Computed values

| formula | symmetry | system | measured | functional | remark | result |
|---|---|---|---|---|---|---|
| lanthanum hafnium titanium oxide (La₂HfTiO₇) | Imma, #74 | - | - | MACE-MPA-0 (machine-learned potential) | - | energy of formation -3.61 eV per atom |
| NaLaCd4P4 | P2/m | (100) surface, 21.0 Å film | - | HSE06@PBE | - | calculated smallest direct gap 1.546 eV |
| palladium niobium sulfide (PdNb₂S₆) | C2/m, #12 | free-standing 2D crystal, 2-layer slab | - | PBE+D3(BJ) | - | work function 5.54 eV |
| GeBi₂Te₄ | - | I-for-Te substitution (3-fold site) in a sheet, substitution level 1/16 | - | LDA | doubtful | work function 4.27 eV |
| intermetallic Au₂In₃Sn | R-3m, #166 | (10-11) face, film thickness 12.0 Å | - | SevenNet-l3i5 (machine-learned potential) | - | surface energy 0.40 J/m² |
| Ga₂TeSe | P6₃mc, #186 | free-standing 2D crystal, 4-layer slab | - | HSE06@PBE | doubtful | electron affinity 4.75 eV |
| tantalum tin selenide (TaSnSe₄) | P2/m, #10 | free-standing 2D crystal, number of layers: 1 | - | vdW-DF-C09 | - | density of states within about 0.2 eV of the Fermi level 0.443 states/eV per atom |
| gamma-CuBr | F-43m | - | - | vdW-DF-cx | - | highest zone-centre vibration of the computed cell 177.6 cm⁻¹ |
| MgZnSSe | P3m1, #156 | - | - | SCAN | doubtful: it includes the strain energy of another functional's geometry | energy of formation -1.14 eV per atom |
| chromium silicide (Cr₃Si) | Fm-3m, #225 | Mo-for-Cr substitution (next to 4 Cr and 4 Si), substitution level 1/24 | - | PBEsol | - | substitution energy 0.54 eV |
| TaSiC₂ | P3m1, #156 | P-for-C substitution (site 1 of 6), substitution level 1/24 | - | PBE | - | substitution energy 0.37 eV |
| tin zinc selenide (SnZnSe₂) | R3m, #160 | free-standing 2D crystal, number of layers: 1 | - | rev-vdW-DF2 | doubtful | mean electron mass 0.44 electron masses |
| intermetallic LaAgAl₃ | I4mm, #107 | (100) face, film thickness 6.6 Å | - | LDA | - | work function 3.91 eV |
| lanthanum lutetium oxide (LaLuO₃) | P3m1, #156 | (11-20) face, film thickness 7.5 Å | - | PBE | - | ionization potential 4.17 eV |
| titanium tin oxide (TiSnO₄) | I-4m2, #119 | In-for-Sn substitution, substitution level 1/5 | - | PBE | doubtful | net spin moment of the cell 1 μB |
| Zr4Ti2NbMoSi8 | Cm | - | - | PBE | - | density 5.555 g/cm³; mean distance to the nearest neighbour 2.540 Å; lattice constant a 10.32 Å; lattice constant b 7.477 Å; lattice constant c 8.493 Å; β of the conventional cell 127.2 ° |
| α-NaAlO₂ | - | neutral interstitial H, calculated in a cell of 52 atoms | - | PBE0@PBE | - | calculated widest gap near the Fermi level 3.967 eV; calculated gap between filled and empty levels 3.967 eV; net spin moment of the cell 1 μB; largest spin moment on one atom 0.222 μB |
| α-SnSe | - | free-standing 2D crystal, 3-layer slab | bulk SnSe (orthorhombic, Pnma): smallest direct gap 1.2 eV (300 K) | rev-vdW-DF2 | - | calculated smallest direct gap 0.885 eV |
| BiInSe3 | P21/m | sheet, 2 layers | - | PBEsol+D3 | - | electron affinity 5.14 eV |
| intermetallic PtCuAl₄ | I422, #97 | (100) face, film thickness 6.1 Å | - | PBE | - | work function 4.15 eV |
| Hf4PtCd | C2/m | (100) surface, 17.3 Å film | - | PBE | - | work function 4.16 eV |
| In₅Al₂As₅Sb₂ | R3m, #160 | - | - | SevenNet-0 (machine-learned potential) | - | shear modulus (Hill average) 16.48 GPa; Young's modulus (Hill average) 43.99 GPa; elastic constant C11 67.14 GPa; elastic constant C12 32.97 GPa; elastic constant C13 31.79 GPa; elastic constant C33 72.47 GPa |
| intermetallic InGaBi₂ | R-3m, #166 | (11-20) face, film thickness 4.3 Å | - | WC | - | surface energy 0.45 J/m² |
| rubidium cadmium chloride (RbCdCl₃) | Pm-3m, #221 | - | - | LDA | - | lattice constant a 5.091 Å; density 3.829 g/cm³; mean distance to the nearest neighbour 2.756 Å; mean distance from Cd to its 6 nearest neighbours 2.545 Å |